First-principles data

SevenNet-0 (machine-learned potential) gives Ni2O3 (space group Ia-3) a G_VRH of 36.24 GPa, a VRH-averaged elastic modulus E of 98.25 GPa, an elastic constant C11 of 181.6 GPa, an elastic constant C12 of 79.28 GPa, an elastic constant C44 of 28.68 GPa and a VRH Poisson's ratio of 0.356.
r²SCAN0 predicts that CdZn2Se2Te (space group P3m1) has a computed smallest direct gap of 1.718 eV.
LDA predicts that tetradecafluoropentacene (space group P2_1/c) ((010) biaxial strain, ε = -2%) (remark: doubtful) has a harmonic average of the effective mass of holes over crystal directions of 3.583 mₑ.
HSE06 predicts that Pu3Pb (space group P4mm) has a computed band-gap energy of 0.00 eV.